Calculated properties

* CsTiTe₂ (space group C2/c), Csᵢ⁰, supercell of 32 atoms: r2SCAN displacement d_max of the most displaced host atom 1.162 Å
* Pt₆Zn₈Al (space group R3̄), Hᵢ⁰, supercell of 30 atoms: r2SCAN displacement d_max of the most displaced host atom 0.234 Å
* Sr2MgPd4Si3 (space group P-4m2), neutral Si interstitial, 40-atom cell: r2SCAN displacement d_max of the most displaced host atom 1.918 Å
* MnNi5P (space group P4/mmm), neutral Ni interstitial, 28-atom cell: r2SCAN (remark: doubtful) displacement d_max of the most displaced host atom 0.113 Å
* double perovskite Cs2NaSbCl6 (space group Fm-3m), neutral O interstitial, 30-atom cell: HSE06 displacement d_max of the most displaced host atom 0.914 Å
* Nb2F5 (space group Im-3m), neutral Nb interstitial, 42-atom cell: r2SCAN displacement d_max of the most displaced host atom 0.250 Å
* LaCoN3 (space group C2/m), neutral F interstitial, 30-atom cell: r2SCAN displacement d_max of the most displaced host atom 0.215 Å
* Al7P6Sb (space group R3), neutral P interstitial, 56-atom cell: r2SCAN displacement d_max of the most displaced host atom 0.806 Å